Calculated properties

1. monoclinic gallium(III) oxide, hafnium atom occupying a gallium lattice site complexed with interstitial oxygen, charge 0, spin 1/2, on the Ga site with 6 O at a mean 2.00 Å, about C1 symmetry, nucleus: O with 3 Ga at 1.84 to 1.94 Å, 2.2 Å from the atom with the most spin: HSE (remark: this charge is never the stable one) oxygen-17 hyperfine interaction tensor eigenvalue closest to zero -22.7 MHz, intermediate-magnitude principal value of the ¹⁷O hyperfine tensor -23.3 MHz, ¹⁷O principal hyperfine coupling constant (largest in magnitude) -90.4 MHz, core contribution to the ¹⁷O Fermi contact term 18.6 MHz
2. substrate-free Hf$_{0.5}$Zr$_{0.5}$O$_{2}$ film 5 cation layers thick, cut parallel to the (211) plane of the antipolar Pbca crystal, Miller indices referred to a 10.0 × 5.2 × 5.1 Å cell, alternating Hf and Zr planes, under +3% biaxial strain, clean surfaces: r²SCAN+rVV10 (remark: not checked against measurements; it may have no barrier to the lower form; only metastable) ECoN in cation layer 1 (numbered from the side with the higher vacuum level) 5.2, ECoN in cation layer 2 (numbered from the side with the higher vacuum level) 6.7, ECoN in cation layer 3 (numbered from the side with the higher vacuum level) 6.8, ECoN in cation layer 4 (numbered from the side with the higher vacuum level) 6.7, ECoN in cation layer 5 (numbered from the side with the higher vacuum level) 5.3
3. MgO (100) surface, no adsorbates, reaction MgCl2* + N2H4(g) → MgCl2(N2H4)* at a top Mg atom (originally bonded to 5 O), surface area of 1.41 nm² per cell: RPBE//r²SCAN+rVV10 (remark: not checked against measurements; a state may be metastable) ΔE of ligand uptake -0.42 eV
4. zb-AlN:Ga,La with Ga on 4.17% and La on 4.17% of cation sites, zero external stress, random alloy modelled by one Al$_{44}$Ga$_{2}$La$_{2}$N$_{48}$ SQS: r²SCAN+rVV10 (remark: not checked against measurements) a lattice parameter 4.419 angstrom